Simulation summary

According to r²SCAN+rVV10, a Pca2_1 HfO2 (001) slab in vacuum (6 cation layers) (polar axis c, 1×2 cell, with 2 × (OH⁻ added on the positive face and H⁺ added on the negative face) per 52 Å² cell) (remark: not checked against measurements) has a mean cation Bader charge QB in cation layer 1 from the positively polarised surface of 2.61 e, a mean cation Bader charge QB in cation layer 2 from the positively polarised surface of 2.65 e, a mean cation Bader charge QB in cation layer 3 from the positively polarised surface of 2.66 e, a mean cation Bader charge QB in cation layer 4 from the positively polarised surface of 2.66 e, a mean cation Bader charge QB in cation layer 5 from the positively polarised surface of 2.66 e and a mean cation Bader charge QB in cation layer 6 from the positively polarised surface of 2.61 e.
At the r²SCAN+rVV10 level, a Pca2_1 Hf0.5Zr0.5O2 (011) slab in vacuum (12 cation layers) (polar axis c, Hf and Zr in alternate planes, 1×2 cell, with 1 × (O²⁻ added on the positive face and O²⁻ taken off on the negative face) per 75 Å² cell) (remark: not checked against measurements) shows a mean cation Bader charge QB in cation layer 1 from the positively polarised surface of 2.59 e, a mean cation Bader charge QB in cation layer 2 from the positively polarised surface of 2.66 e, a mean cation Bader charge QB in cation layer 3 from the positively polarised surface of 2.67 e, a mean cation Bader charge QB in cation layer 4 from the positively polarised surface of 2.67 e, a mean cation Bader charge QB in cation layer 5 from the positively polarised surface of 2.67 e and a mean cation Bader charge QB in cation layer 6 from the positively polarised surface of 2.67 e.